Calculated properties

1. gallium(III) antimonide, Si_Sb center: r2SCAN+rVV10 with HSE06 band edges (remark: this method missed its lab check) max. stable charge state q 0.00 e, lowest thermodynamically stable charge state -1 e
2. tungstenite (tungsten(IV) sulfide) in P6_3/mmc, Cl_i center: DFT-HSE06 (remark: a lower state may be missing; this method missed its lab check) max. stable charge state q 1 e, lowest thermodynamically stable charge state -1 e
3. hexagonal boron nitride, Mn_B center: DFT-HSE06 (remark: this method missed its lab check) max. stable charge state q 1 e, lowest thermodynamically stable charge state -1 e
4. ferroelectric LiNbO3 in R3c, Mo on Nb's site: r2SCAN with HSE06 band edges max. stable charge state q 1 e, lowest thermodynamically stable charge state -2 e
5. rutile titanium(IV) oxide in P4_2/mnm, Na_Ti center: DFT-HSE06 max. stable charge state q 1 e, lowest thermodynamically stable charge state -3 e
6. cubic Y2O3 in Ia-3, Ta on Y's site, on the 24d site with 6 O neighbours at a mean 2.28 Å: DFT-HSE06 max. stable charge state q 2 e
7. 2H-tungsten(IV) selenide in P6_3/mmc, Li_i center: DFT-HSE06 (remark: a lower state may be missing; this method missed its lab check) max. stable charge state q 1 e, lowest thermodynamically stable charge state 0.00 e
8. germanium, Mo_Ge center: DD-RSH-CAM (remark: a charge may not be stable; a further charge may be stable; this method missed its lab check) max. stable charge state q 0.00 e, lowest thermodynamically stable charge state -1 e
9. α-aluminium trifluoride in R-3c, Fe_Al center: DD-RSH-CAM (remark: a further charge may be stable; the carriers may be the host's own; a charge may not be stable; this method missed its lab check) max. stable charge state q 3 e
10. Ta3N5 in Cmcm, interstitial Cr: DFT-HSE06 (remark: a lower state may be missing; a charge may not be stable; a further charge may be stable; this method missed its lab check) max. stable charge state q 6 e
11. rhombohedral perovskite lanthanum aluminium oxide, Sn_Al center: DD-RSH-CAM (remark: a further charge may be stable; this method missed its lab check) max. stable charge state q 1 e, lowest thermodynamically stable charge state 0.00 e
12. indium monophosphide, H_P center: r2SCAN+rVV10 with HSE06 band edges max. stable charge state q 2 e, lowest thermodynamically stable charge state 0.00 e
13. Si2ON2 in Cmc21, interstitial Au: DD-RSH-CAM (remark: a lower state may be missing; the carriers may be the host's own; a charge may not be stable; a further charge may be stable; this method missed its lab check) max. stable charge state q 3 e
14. rhombohedral Bi2Te3 in R-3m, interstitial Cr: r2SCAN+rVV10 with HSE06 band edges (remark: a lower state may be missing; a further charge may be stable; a charge may not be stable; this method missed its lab check) max. stable charge state q 3 e
15. yttrium aluminum garnet (Y3Al5O12), Sb_Y center: DD-RSH-CAM (remark: a further charge may be stable) max. stable charge state q 2 e, lowest thermodynamically stable charge state 0.00 e
16. magnesium monoxide, Ce_Mg center: DFT-HSE06 (remark: a further charge may be stable; not checked against measurements) max. stable charge state q 2 e, lowest thermodynamically stable charge state 0.00 e
17. HfZrO4 in P-1, Ge on Zr's site, an ordered alloy: r2SCAN with HSE06 band edges (remark: the carriers may be the host's own; a charge may not be stable) max. stable charge state q 2 e
18. hexagonal lanthanum sesquioxide, Zn_La center: DFT-HSE06 (remark: a further charge may be stable; not checked against measurements) max. stable charge state q 1 e, lowest thermodynamically stable charge state -3 e
19. alpha-quartz silicon(IV) oxide in P3_221, H_O center: DD-RSH-CAM (remark: this method missed its lab check) max. stable charge state q 1 e, lowest thermodynamically stable charge state -1 e
20. zinc-blende Ge0.5Si0.5 in F-43m, Co_i center: DFT-HSE06 (remark: a lower state may be missing; a further charge may be stable; this method missed its lab check) max. stable charge state q 1 e, lowest thermodynamically stable charge state 0.00 e
21. 3C-carborundum, Er_Si center: r2SCAN with HSE06 band edges (remark: this method missed its lab check) max. stable charge state q 1 e, lowest thermodynamically stable charge state -1 e
22. LiNbO3-type lithium metatantalate, Cl_O center: DFT-HSE06 (remark: a further charge may be stable; this method missed its lab check) max. stable charge state q 1 e, lowest thermodynamically stable charge state 0.00 e
23. Al7BN8 in Cm, Mg_Al center, an ordered alloy, on the 4b site with 4 N neighbours at a mean 1.90 Å: DD-RSH-CAM (remark: this method missed its lab check) max. stable charge state q 3 e
24. wurtzite cadmium(II) selenide in P6_3mc, Cu_i center: DFT-HSE06 (remark: a lower state may be missing; this method missed its lab check) max. stable charge state q 1 e, lowest thermodynamically stable charge state 0.00 e
25. Al3YN4 in Cm, Sb_Y center, an ordered alloy: DFT-HSE06 (remark: a further charge may be stable) max. stable charge state q 2 e, lowest thermodynamically stable charge state 0.00 e
26. rutile germanium(IV) oxide, Mg_i center: r2SCAN with HSE06 band edges (remark: a further charge may be stable; a lower state may be missing) max. stable charge state q 2 e, lowest thermodynamically stable charge state 0.00 e
27. rhombohedral moly disulfide, H_S center, on the 3a site with 3 Mo neighbours at a mean 2.40 Å: DD-RSH-CAM (remark: this method missed its lab check) max. stable charge state q 1 e, lowest thermodynamically stable charge state -1 e
28. B-Ta2O5 in C2/c, Mn on Ta's site: DFT-HSE06 (remark: the carriers may be the host's own; a charge may not be stable; this method missed its lab check) max. stable charge state q 2 e
29. diarsenic triselenide in C2/m, Na_As center, on the 4i site with 3 Se neighbours at a mean 2.47 Å: DFT-HSE06 (remark: a further charge may be stable; this method missed its lab check) max. stable charge state q 0.00 e, lowest thermodynamically stable charge state -2 e
30. monoclinic gallium sesquioxide, Ca_Ga center, on the 4i site with 6 O neighbours at a mean 2.00 Å: r2SCAN with HSE06 band edges (remark: a further charge may be stable; this method missed its lab check) max. stable charge state q 0.00 e, lowest thermodynamically stable charge state -1 e
31. rutile MgF2 in P42/mnm, Ta on Mg's site: DFT-HSE06 max. stable charge state q 3 e, lowest thermodynamically stable charge state 0.00 e
32. zinc monoxide, Nb_Zn center: r2SCAN with HSE06 band edges (remark: a further charge may be stable) max. stable charge state q 3 e, lowest thermodynamically stable charge state 1 e